DFT results

Q: What does harmonic transition-state theory on r²SCAN+rVV10//rev-vdW-DF2 give for the reaction Ru(cymene)(chd)* → Ru(chd)* + cymene* on Ru(10-15) precovered with 5.9 CO per nm² (1.69 nm² cell, chd: 1,3-cyclohexadiene, cymene: p-cymene) (remark: the same calculation in rev-vdW-DF2 missed its lab check on clean surfaces' barriers; the barrier may be too high, as the path starts above the reactants' lowest state; any barrier to entering the layer is left out; only an estimate, as no saddle converged; may be too fast, as any rise to the separated fragments isn't counted)?
A: The log10 of the reaction probability per collision from the gas (300 °C, if the layer doesn't block it) is 0.0.

Task: estimate the harmonic transition-state theory on r²SCAN+rVV10//rev-vdW-DF2 result for MoO$_2$F$_2$(ads) → MoO$_2$F(ads) + F(ads) on Mo(110) at an O precoverage of 10.7 nm⁻² (slab area 1.12 × 10⁻¹⁴ cm² per cell) (remark: the same calculation in rev-vdW-DF2 missed its lab check on clean surfaces' barriers; the layer has a lower arrangement that the search missed; the layer rearranges into a higher form than its reference, and a lower one may exist).
Answer: log10 of the reaction probability per collision from the gas (300 °C, if the layer doesn't block it) 0.0

Q: What does harmonic transition-state theory on RPBE//rev-vdW-DF2 give for the reaction HCN* → CH* + N* on Ir(111) precovered with 3.9 N per nm² (1.03 nm² cell) (remark: the barrier may be too high, as the path starts above the reactants' lowest state; the layer rearranges into a higher form than its reference, and a lower one may exist; any barrier to entering the layer is left out)?
A: The log10 of the reaction probability per collision from the gas (300 °C, if the layer doesn't block it) is -13.2.

Q: What does harmonic transition-state theory on RPBE//rev-vdW-DF2 give for the reaction Ni(CH2CHCH2)(Cp)* → Ni(CH2CHCH2)* + (Cp)* on Al/Ni-terminated NiAl(110) precovered with 10.7 H per nm² (slab area 0.94 × 10⁻¹⁴ cm² per cell) (remark: a lower path may have been missed; DFT didn't follow the whole path; may be too fast, as any rise to the separated fragments isn't counted)?
A: The log10 of the reaction probability per collision from the gas (300 °C, if the layer doesn't block it) is -16.4.

Q: What does harmonic transition-state theory on optB88-vdW//rev-vdW-DF2 give for the reaction CH3OH* → CH2OH* + H* on Rh(111) precovered with 1.9 acac per nm² (1.57 nm² cell, acac: acetylacetonate) (remark: the same calculation in rev-vdW-DF2 missed its lab check on clean surfaces' barriers; the barrier may be too high, as the path starts above the reactants' lowest state; any barrier to entering the layer is left out)?
A: The log10 of the reaction probability per collision from the gas (300 °C, if the layer doesn't block it) is -1.7.